DFT results

* a 3-atom Bi cluster on bare InP(110), lowest form found, unreacted with the surface: rev-vdW-DF2 (remark: the same calculation in r2SCAN+rVV10 missed its lab check) energy released per atom when isolated adatoms aggregate into the cluster (positive if exothermic) 0.43 eV, detachment energy of one atom to an isolated adatom 0.80 eV, energy released per atom on forming the adsorbed cluster from free gas-phase atoms (positive if exothermic) 2.54 eV